DFT results

Compound; Case; Theory; Remark; Si(attacked)–O(leaving) distance [angstrom]; Distance between the attacked Si and the attacking H of the molecule [angstrom]; Distance of the transferred hydrogen from the incoming molecule's attacking hydrogen [angstrom]; Separation between the departing oxygen and the hydrogen being transferred [angstrom]
bond-switch-generated a-SiO2 of normal density; reaction Si-O + H2 → Si-H + H-O of one molecule with one Si-O bond, at one 1.6 Å bond picked as typical, with the attacked Si bonded to 4 O, and the leaving O to 2 Si at an angle of 147° to the bond, with the molecule beside it, before it reacts; r2SCAN+rVV10; the glass is a bond-switching model; 1.60; 6.58; 0.75; 5.02